Simulation summary

## FeNiPd4 (Cmmm, orthorhombic)
r2SCAN results
reflectance at 450 nm: 65 %
reflectance at 550 nm: 70 %
reflectance at 633 nm: 70 %
reflectance at 650 nm: 70 %

## Ru3ZnAl4 (P4/mmm, tetragonal)
r2SCAN results
remark: metallic, and in good metals electrons carry most of the heat
Pugh ratio (K/G): 1.76
vl: 6.64 km s⁻¹
transverse speed of sound: 3.78 km s⁻¹
vm: 4.20 km s⁻¹
Debye temperature TD: 525 K
κ_min: 1.4 W m-1 K-1

## π-phase Mg3FeAl9Si5
r2SCAN results
elastic shear modulus: 53.7 GPa
Young's modulus of elasticity: 134 GPa
Poisson's ratio: 0.25
D_calc: 2.89 g cm⁻³
bulk modulus: 90.2 GPa
AU: 0.55

## RbPbCuCl6 (C2, monoclinic)
r2SCAN+rVV10 results
magnitude of the Pb spin magnetic moment with spin-orbit coupling: 0.17 μ_B
magnitude of the Cu spin magnetic moment with spin-orbit coupling: 0.57 μ_B

## Zn9Ga2Al (P4/mmm, tetragonal)
r2SCAN results
n(Zn 3d) per atom summed over filled states: 10
occupied Zn 3d band center relative to the Fermi level: -7.91 eV
n(Ga 4s) per atom summed over filled states: 1.7
occupied Ga 4s band center relative to the Fermi level: -6.55 eV
n(Ga 4p) per atom summed over filled states: 3.3
occupied Ga 4p band center relative to the Fermi level: -4.05 eV

## PdV2S5 (C2/m)
r2SCAN results
total magnetic moment per atom: 0.00 Bohr magnetons per atom

## EuAg5 (P6/mmm, hexagonal)
r2SCAN results
mean atoms-in-molecules (AIM) basin volume for Eu: 22.1 Å3
mean atoms-in-molecules (AIM) basin volume for Ag: 21.0 Å3

## Hf3Ag2In3 (Immm, orthorhombic)
r2SCAN results
Im ε_inter at ħω = 0.5 eV: 45
Im ε_inter at ħω = 0.75 eV: 35
Im ε_inter at ħω = 1 eV: 32
Im ε_inter at ħω = 1.25 eV: 26
Im ε_inter at ħω = 1.5 eV: 24
Im ε_inter at ħω = 2 eV: 23

## Fe12SiB5 (Immm, orthorhombic)
r2SCAN results
principal EFG component Vzz at the Si site: 2.73 ×10²¹ V/m²
Si quadrupolar asymmetry parameter ηQ: 0.38

## C6H6AgClN4O4 (P-1)
r2SCAN+rVV10 results
elastic constant C11: 20.8 GPa
elastic constant C12: 10.7 GPa
elastic constant C13: 19.3 GPa
elastic constant C22: 39.1 GPa
elastic constant C23: 27.2 GPa
elastic constant C33: 133 GPa

## LiTl2SrI5 (Cmc21, orthorhombic)
r2SCAN+rVV10 results
n(Tl 6s) per atom summed over filled states: 2.0
mean energy of the filled thallium 6s states measured from the valence band edge: -3.97 eV
n(Tl 6p) per atom summed over filled states: 0.9
n(I 5p) per atom summed over filled states: 5.5
mean energy of the filled iodine 5p states measured from the valence band edge: -1.48 eV

## La2Pt3 (Cmce, orthorhombic)
r2SCAN results
perceptual lightness L*: 74
a* value: 0.00
color parameter b*: -1
chroma in the CIE L*a*b* colour space: 1